Simulation summary

Crystal; Case; Theory; Remark; Change in adsorbate binding energy from the clean surface (positive = weakened, negative = strengthened) [eV]
NH₂NH on Mo(321) with preadsorbed ethylbenzene (1.2 molecules/nm²); 1.67 nm² cell, PhEt: ethylbenzene; optB88-vdW//rev-vdW-DF2; "the same calculation in rev-vdW-DF2 missed its lab check on clean surfaces; the clean surface's cell may differ in width"; 0.09